- orthorhombic Cd₂MgS₃ (space group Imm2), Cd-on-Mg antisite (CdMg), in the growth that favours it most: r2SCAN with HSE06 band edges formation energy with Fermi level at valence band top (charge +2) 0.36 eV, formation energy with Fermi level at valence band top (charge 0) 0.00 eV
- rhombohedral ferric sulfate: r2SCAN+U theoretical band gap 2.58 eV
- orthorhombic KH₃S₂ (space group Cmc2₁): HSE06 hybrid DFT theoretical layer band gap 5.08 eV
- Ru0.5Cr0.5Si (space group P213), random alloy: r2SCAN meta-GGA mean sizes of spin moments in atomic spheres (Cr) 1.74 μB
- GaAlP2 (space group I-42d), (001) surface, ending in half a plane of P over GaAl, from the bulk band edges: r2SCAN meta-GGA ionization energy 5.88 eV
- tetragonal TiNdNaO₄ (space group P4/nmm), Mg substituting for Nd (MgNd): HSE06 hybrid DFT (remark: further charges may be stable; The perfect crystal gains by a distortion that a defect or a carrier set off in another calculation, so it is probably unstable at 0 K, and these numbers are for the undistorted form; 4f levels left out) transition level above valence band (0/-1) 1.15 eV, transition level below conduction band (0/-1) 3.13 eV
- monoclinic yttrium carbodiimide (space group C2/m), Li at an interstitial site (Liᵢ): r2SCAN with HSE06 band edges unpaired electrons (charge +1) 0.00, unpaired electrons (charge 0) 1
- 1T-hafnium disulfide (space group P-3m1), F substituting for S (FS): HSE06 hybrid DFT transition level above valence band (+1/0) 1.86 eV, transition level below conduction band (+1/0) 0.02 eV
- orthorhombic AlCu (space group Pnma), (0 1 0) slab, outermost layer AlCu, subsurface AlCu: r2SCAN meta-GGA outer atoms move out from slab middle (Cu) 0.03 Å, outer atoms move out from slab middle (Al) 0.06 Å
- rhombohedral lanthanum aluminate, H at an interstitial site (Hᵢ), in the growth that favours it most: r2SCAN with HSE06 band edges (remark: further charges may be stable) formation energy with Fermi level in mid gap 1.84 eV
- rhombohedral aluminum monosulfide (space group R-3m): r2SCAN+rVV10 energy above hull 48 meV/atom, cohesive energy 4.41 eV/atom, density 2.24 g/cm³
- Ge2Se3 (space group R-3m), (01-15) surface, ending in Se over Ge2Se: r2SCAN+rVV10 tensile surface stress averaged over directions 1.0 N/m
- monoclinic ordered Hf₀.₅Zr₀.₅O₂ (space group P2₁), (1 0 2) slab, outermost layer ZrO, subsurface HfO, from the bulk band edges: HSE06 hybrid DFT electron affinity 1.91 eV
- monoclinic NpAsS (space group P2₁/m): r2SCAN meta-GGA states at Fermi level with spin-orbit coupling 0.15 per eV per atom
- monoclinic Na₂PdN₄O₁₂ (space group P2₁/c), (0 1 0) slab, outermost layer half a layer of O, subsurface N, 2 O, half a layer of O, O, N, Na, O, Pd, O, Na, N, O, 2 O, 2 O, N, N, 2 O, 2 O and O, from the bulk band edges: r2SCAN meta-GGA ionization energy 7.44 eV
- orthorhombic gallium vanadate (space group Cmcm), native Ga interstitial (Gaᵢ): r2SCAN with HSE06 band edges zero phonon line (hole capture at charge +1) 3.04 eV, relaxation energy (hole capture at charge +1) 0.73 eV, mean phonon energy (hole capture at charge +1) 72 meV, lower bound on the Huang Rhys factor (hole capture at charge +1) 10.1, classical barrier to nonradiative capture (hole capture at charge +1) 1.83 eV, emission peak if radiative (hole capture at charge +1) 2.31 eV
- rhombohedral potassium hexafluoroarsenate (space group R-3m), self-trapped hole polaron: r2SCAN meta-GGA trapping energy 1.40 eV, level above valence band 3.85 eV, distortion energy 2.45 eV, hopping barrier 0.08 eV
- tetragonal silicon diselenide (space group I-42d), native Si interstitial (Siᵢ), in the growth that favours it most: r2SCAN+rVV10 with HSE06 band edges formation energy with Fermi level at valence band top (charge -2) 7.09 eV, formation energy with Fermi level at valence band top (charge -3) 11.02 eV
- rock-salt lead selenide, La substituting for Pb (LaPb), in the growth that favours it most: r2SCAN+rVV10 with HSE06 band edges (remark: further charges may be stable) formation energy with Fermi level in mid gap -0.14 eV
- orthorhombic Zr₃O₃N₂ (space group Cmcm), Dy substituting for Zr (DyZr), site 4c at 0 0.19 0.25: r2SCAN with HSE06 band edges (remark: further charges may be stable; 4f levels left out) transition level above valence band (0/-1) 0.45 eV, transition level below conduction band (0/-1) 3.63 eV
- tetragonal CuZrGeP (space group P4/nmm), (0 0 1) slab, outermost layer P, subsurface Zr: r2SCAN meta-GGA work function 5.29 eV
- tetragonal Pt₂SrSb₂ (space group P4/nmm), (1 0 1) slab, outermost layer half a layer of Sr, subsurface half a layer of Sr and PtSb: r2SCAN meta-GGA outer atoms move out from slab middle (Sr) -0.38 Å
- orthorhombic ScSbTe₃ (space group Pnma), Cr substituting for Sc (CrSc), in the growth that favours it most: r2SCAN+rVV10 with HSE06 band edges formation energy with Fermi level at valence band top (charge 0) 0.15 eV, formation energy with Fermi level at valence band top (charge -1) 1.14 eV
- monoclinic SnHgCu₂SeS₃ (space group Cm), Mg substituting for Cu (MgCu): r2SCAN with HSE06 band edges (remark: further charges may be stable) transition level above valence band (+1/0) 0.61 eV, transition level below conduction band (+1/0) 0.01 eV